1. In3Pb3Tb2 (Pmmm): r²SCAN+rVV10 formation enthalpy -0.5 eV atom⁻¹
2. O4RhTa (I41md): HSE06's gap, shifted by Allen-Heine-Cardona theory (PBEsol) and a learned potential's expansion (of a structure that only it relaxed) calculated band gap at 300 K 2.40 eV